DFT results

Calculations on an O atom (neighbours In at 2.10 Å (which has 5 O), In at 2.22 Å (6 O), In at 2.24 Å (5 O), In at 2.39 Å (6 O)) in InGaZnO4 with an amorphous structure (quenched, defect-free, sample ID 2, 1 eV broadening applied, energy calibrant: measured ZnO peak) with r2SCAN with half a core hole (remark: such values missed their lab check; a learned potential made the glass) yield a rising-edge energy at 0.25 Mb in the O K-edge absorption spectrum of 531.47 eV, a centre of gravity of the oxygen K-edge X-ray absorption spectrum over 528–548 eV of 538.07 eV, an O K-edge XAS peak position (1st of 4 peaks) of 533.5 eV, a photon energy of O K-edge absorption peak 2 of 4 of 537.4 eV, an O K-edge photoabsorption peak location (no. 3 of 4) of 539.5 eV and an O K-edge XAS peak position (4th of 4 peaks) of 545.9 eV.
With transition-state theory on r2SCAN+rVV10, we obtain for the reaction MoCl5 → MoCl4* + Cl* at a full inhibitor layer of p-toluidine (bound by toluidine → C7H8N* + ½ H2; 2.0 per nm²), less one molecule per cell, on clean W(110) (surface cell area 1.48 nm², p = 10 Pa) (remark: not checked against measurements; from a constrained structure, not a true saddle; other bonds change too; with estimated vibrations) a log10(k_rev/s⁻¹) at 400 °C of 11.1.
With LAK on r2SCAN geometries, we obtain for a Ga atom (bonded to 5 O; to 4 O without the defect; 3.49 Å from the defect) at interstitial H (charge -1; as H on metal; nearest metals Zn at 1.6 Å, In at 1.8 Å, In at 3.2 Å, In at 3.4 Å and Ga at 3.5 Å) in amorphous In-Ga-Zn oxide (In:Ga:Zn = 2:1:1) (remark: such values missed their lab check; a learned potential made the glass; usually not the lowest form at this charge; includes a lasting rearrangement of the glass) a ⁷¹Ga quadrupole coupling constant (C_Q) of 15.8 MHz.
Calculations on La-doped m-Hf0.5Zr0.5O2 (P21/c), 6.25 cat% La, with 1.56% compensating O vacancies (εxx = εyy = +3% referred to the polar phase's (001) plane, this phase's own lowest-energy orientation, one SQS realization, Hf15Zr15La2O63) with HSE06 on r2SCAN+rVV10 geometries (remark: not checked against measurements) yield a calculated band-gap energy (counting any defect levels) of 5.0 eV.
With RPBE//rev-vdW-DF2, we obtain for the reaction Al(acac)(CH3)* → Al(CH3)* + acac* on Ru(0001) (acac: acetylacetonate) (remark: this method puts whole depositions too far uphill) a reaction energy for separately adsorbed reactants and products of 0.75 eV.
With HSE06 on r2SCAN geometries, we obtain for an In atom (with a share of the trapped electrons; neighbours O at 2.10, 2.10 and 2.20 Å; nearest metal Ga at 2.60 Å; 2.92 Å from the defect) at interstitial H (charge -1; as a hydroxyl; nearest metals Ga at 2.5 Å, In at 2.6 Å, In at 2.8 Å, In at 2.9 Å and In at 3.0 Å) in indium gallium oxide (amorphous, 1 In per 1 Ga) (remark: such values missed their lab check, which had only other elements; a learned potential made the glass; metals trap two of the electrons, and in HSE06 such forms are almost never as stable as charge +1; includes a lasting rearrangement of the glass) a ¹¹⁵In quadrupolar coupling constant C_Q of 334 MHz and a ηQ of 0.61.
With optB88-vdW//rev-vdW-DF2, we obtain for the surface reaction RuH2* + H* → RuH* + H2* on the Ru/Si-terminated (110) surface of CsCl-type RuSi (remark: this method puts whole depositions too far uphill) a reaction energy for separately adsorbed reactants and products of 0.51 eV.
Calculations on the reaction Zn* + BBr3(g) → [1 B in Zn's place, with 1 Br adsorbed]* + ZnBr2(g) at a top Zn atom (originally bonded to 3 O) on ZnO(10-10) (wurtzite, P6_3mc, bare surface) (in-plane supercell area: 1.34 nm2) with RPBE//r2SCAN+rVV10 (remark: not checked against measurements) yield a conversion reaction energy of -3.98 eV.
Calculations on oxygen vacancy in amorphous mixed In–Zn oxide, metal ratio In:Zn = 1:1 (162-atom supercell, sample 3, EF at the CBM, referenced to ½O2) with HSE06 (remark: a learned potential made the glass; not checked against measurements) yield an E_f + Em (lowest formation energy, long-range migration barrier), q = +2 of 2.24 eV.
Calculations on PH3 on clean Rh(111) (not dissociated, surface concentration 1.01E14 cm-2) with vdW-DF2 (remark: at best metastable, as a reacted form is lower in r2SCAN+rVV10) yield a min. d(P–Rh), adsorbate P to surface Rh of 2.27 angstrom.
Calculations on an O vacancy with added H near the interface of amorphous Al2O3 on amorphous InGaZn4O7 (0.2 Å into the amorphous InGaZn4O7 from interface 2) with HSE06 (remark: one site in one model; shallow levels aren't counted; the passivant doesn't stay bonded at the defect; includes a wider rearrangement of the stack) yield a lowest-formation-energy charge state across the whole amorphous InGaZn4O7 band gap of 3 e.
Calculations on a boron atom occupying a tin lattice site in rutile SnO2 with r2SCAN with HSE06 band edges + a polaron self-interaction correction (remark: the host's gap may be too narrow; the carriers probably lie mostly on the host's atoms; this method missed its lab check) yield an acceptor ionization energy (-/0) of 1.58 eV and a (-/0) charge transition level below the CBM of 1.27 eV.
With r2SCAN, we obtain for the polar Pca2₁ phase of HfO2 with 3.12 cat.% Ca and compensating vacancies on 1.56% of O sites ((001) film, +2% epitaxial strain, one Hf31CaO63 SQS supercell) (remark: not checked against measurements) a lattice constant a of 5.356 angstrom, a b-axis lattice parameter of 5.134 angstrom and a cell parameter c of 5.024 angstrom.
Calculations on Ti-substituted Pbca Hf0.5Zr0.5O2 (antipolar orthorhombic), Ti/(all cations) = 6.25% (εxx = εyy = -3% referred to the polar phase's (111) plane, this phase's own lowest-energy orientation, one SQS realization, Hf15Zr15Ti2O64) with r2SCAN+rVV10 yield an effective CN of Ti of 6.4, an average first-shell bond length of Ti of 2.019 angstrom, an effective CN of Hf of 6.8, an average first-shell bond length of Hf of 2.113 angstrom, an effective CN of Zr of 6.8 and an average first-shell bond length of Zr of 2.123 angstrom.
Calculations on CpH adsorbed on Si-terminated PtSi(011) (axes b < a < c) with detailed balance with unit sticking on r2SCAN+rVV10//rev-vdW-DF2 (remark: the same calculation in rev-vdW-DF2 missed its lab check on binding energies) yield a log10(k_des/s⁻¹) at 200 °C of -8.4, a log10(k_des/s⁻¹) at 300 °C of -3.8 and a log10(k_des/s⁻¹) at 400 °C of -0.5.
With HSE06 on r2SCAN geometries, we obtain for an O atom (bonded to 4 In; 3.91 Å from the defect) at an O vacancy (charge 0; the missing O was bonded to 1 In and 2 Ga; nearest metals Ga at 1.4 Å, In at 1.9 Å, Ga at 2.0 Å, In at 3.5 Å and In at 3.6 Å) in amorphous In-Ga-Zn oxide (In:Ga:Zn = 4:1:1) (remark: such values missed their lab check; a learned potential made the glass) a ¹⁷O quadrupolar coupling constant C_Q of -1.85 MHz.